* tetragonal aluminum antimonide (AlSb) (P-42_1m): r2SCAN+rVV10 net magnetic moment μ 0.0 μB/atom